{"formula": "the reaction Ru(C2H5)Cp(CO)2* → RuCp(CO)2* + C2H5* on Ru(10-15) precovered with 8.9 CO per nm²", "case": "1.69 nm² cell", "xc": "harmonic transition-state theory on r2SCAN+rVV10//rev-vdW-DF2", "remark": "the same calculation in rev-vdW-DF2 missed its lab check on clean surfaces' barriers; the barrier may be far too high, as the path may not begin at the reactant's lowest pose; may be too fast, as any rise to the separated fragments isn't counted", "lg(k_fwd/s⁻¹) at 200 °C": 3.8, "lg(k_fwd/s⁻¹) at 300 °C": 5.6, "lg(k_fwd/s⁻¹) at 400 °C": 6.9}